| Crystal | System | Theory | Remark | Result |
|---|---|---|---|---|
| SiO2(101) (α-cristobalite, single SiOH: 4.9 nm⁻²) | O atom (in a molecule with no bond to the surface; bonded to C and Si; accepting an H bond from O) of intact adsorbed SiMe3(OEt), coverage 0.61 per nm² | r2SCAN+rVV10 | - | length of the O–C bond 1.44 angstrom; length of the O–Si bond 1.68 angstrom; H···A hydrogen-bond length (accepted from O) 1.61 angstrom; height above the topmost non-hydrogen atom of the adsorbate-free surface 1.7 angstrom |
| hydroxylated m-HfO2(-111) with terminal and bridging OH coverages of 2.3 and 2.3 nm⁻² | O atom (in C6H15O3Si; bonded to C and Si, and to Hf of the surface; one of 2 alike) of the adsorbed product of the step O-H* + Si(OEt)4 → O-Si(OEt)3* + EtOH, coverage 0.76 per nm² | r2SCAN+rVV10 | the product may have lower forms | length of the O–C bond 1.44 angstrom; length of the O–Si bond 1.73 angstrom; distance from adsorbate O to the bonded surface Hf atom 2.25 angstrom; height above the topmost non-hydrogen atom of the adsorbate-free surface 0.4 angstrom |